{"formula": "AcGe2", "sg": "I41/amd", "xc": "r²SCAN", "volume [Å^3/atom]": 26.2}
{"formula": "In2AlN3", "sg": "Cmc21", "xc": "r2SCAN, averaged at 300 K, over all directions", "average hole effective mass [m0]": 0.90}
{"formula": "CsGdCdS3", "sg": "Cmcm", "xc": "r²SCAN", "modulus of rigidity [GPa]": 17, "E-modulus [GPa]": 43}
{"formula": "BaGe4O9", "sg": "P321", "case": "start: r²SCAN", "xc": "GW (G0W0 from r2SCAN)", "calculated electronic band gap [eV]": 6.16}